DFT results

When a neutral S atom on Si's site in clean Si(001)-2×1, with its top layer of Sb (2.36 nm² cell) is calculated with RPBE//r2SCAN+rVV10 (remark: r2SCAN+rVV10 missed its lab check; includes a rearrangement of the surface; may include the trapping of the dopant's carrier), the E$_{seg}$(9→3), inter-row site, negative = favourable is -0.09 eV and the third-layer segregation energy under a dimer row, referenced to the ninth layer, negative if favourable is -0.25 eV.